Simulation summary

- AgAuZnGeSe4 [#82]: PET-OMAD-S+D3(BJ) (machine-learned potential) (remark: doubtful: the cell and its end members may not have kept one structure) mixing energy relative to Ag2ZnGeSe4 and Au2ZnGeSe4 in the I-4 structure -0.829 meV per atom